Calculated properties

formula & symmetry & case & theory & remark & first-peak true compressive stress of the perfect crystal [GPa] & engineering compressive strain at the ideal compressive strength [%] & theoretical strength as a fraction of the modulus of elasticity E \\
\hline
cubic ruthenium monosilicide (RuSi) & Pm3̄m & in compression along [100], other stresses relaxed & DFT (r2SCAN) & not checked against measurements; in r2SCAN an instability sets in before the peak & 103.6 & 16 & 0.215 \\